DFT results

a-InGaZnO<sub>4</sub> (cooling rate 3 K/ps), nearest metal to an H on metal at interstitial H (charge -1)
functional: HSE06 on r2SCAN geometries
remark: such values missed their lab check; a learned potential made the glass; some sites include a lasting rearrangement of the glass; most sites probably have a lower form
mean absolute ⁷¹Ga NQCC (C_Q) across 6 sites where that atom is Ga: 14.9 MHz
min abs(C_Q) of ⁷¹Ga for 6 sites with Ga as that atom: 7.2 MHz
largest absolute ⁷¹Ga NQCC (C_Q) across 6 sites where that atom is Ga: 27.9 MHz
1σ spread in the absolute ⁷¹Ga quadrupole coupling constant C_Q across 6 sites where the atom is Ga: 8.0 MHz

amorphous 4:2:3 indium-gallium-zinc oxide, nearest metal to an H on metal at an O vacancy holding one H (charge -1; with two electrons trapped on metals)
functional: HSE06 on r2SCAN geometries
remark: such values missed their lab check; a learned potential made the glass; some sites may ionize in a larger cell; some sites include a lasting rearrangement of the glass; most sites are probably less stable than at charge +1
mean absolute ⁷¹Ga NQCC (C_Q) across 5 sites where that atom is Ga: 21.7 MHz
min abs(C_Q) of ⁷¹Ga for 5 sites with Ga as that atom: 16.7 MHz
largest absolute ⁷¹Ga NQCC (C_Q) across 5 sites where that atom is Ga: 26.3 MHz
1σ spread in the absolute ⁷¹Ga quadrupole coupling constant C_Q across 5 sites where the atom is Ga: 4.3 MHz